First-principles data

An N atom (in C6H18N3Ti; bonded to 2 C and Ti, and to Ga of the surface) of the adsorbed product of the step O-H* + Ti(NMe2)4 → O-Ti(NMe2)3* + HNMe2 on a-InGaZnO4 functionalized with OH at 6.9 groups/nm² (coverage 0.86 per nm²) was studied in r2SCAN on r2SCAN+rVV10 geometries (remark: one small patch, and a learned potential made the glass; the surface is metastable, as it has a lower form; the product may have lower forms), where its Bader charge on N in the ground state equals -1.25 e, its Bader charge of N with the core hole (hole charge included) equals -1.20 e and its screening electrons gained by the adsorbate with the core hole (Bader count, which overstates charge transfer) equals 0.27.